At the r²SCAN+SOC level, LuAgMo2O8 in No. 164 (remark: doubtful) shows a conduction-band effective mass of 2.55 mₑ. According to r2SCAN meta-GGA, Ag2MgSiS2Se2 in C2 has a conduction-band effective mass of 0.21 mₑ. At the DFT (PBEsol) level, BiSbO4 in Cmc21 shows a conduction-band effective mass of 1.37 mₑ. At the r2SCAN meta-GGA level, K3Li2Nb5O15 in P4/mbm (-1.5% biaxial strain in the (110) plane) shows a conduction-band effective mass of 0.55 mₑ. According to r2SCAN meta-GGA, Tl2TeO4 in No. 139 has a conduction-band effective mass of 0.81 mₑ. At the r²SCAN+rVV10 level, Pb3STeSe in No. 12 ((100) biaxial strain, ε = +1.2%) shows a conduction-band effective mass of 0.15 mₑ. According to r2SCAN meta-GGA, SbTaO4 in No. 36 has a conduction-band effective mass of 0.82 mₑ. At the DFT (PBEsol) level, K2SrPbSn2O7 in No. 143 shows a conduction-band effective mass of 0.82 mₑ. At the r²SCAN+D3(BJ)-ATM level, C10H8As3O6Nb in No. 5 shows a conduction-band effective mass of 1.06 mₑ. According to SG4, Y4N2STe2 in No. 12 has a conduction-band effective mass of 0.56 mₑ. According to DFT (PBEsol), SrCaRuH6 in No. 216 has a conduction-band effective mass of 0.67 mₑ. At the HSE06 hybrid DFT level, SrSiNbVO8 in No. 143 shows a conduction-band effective mass of 3.95 mₑ.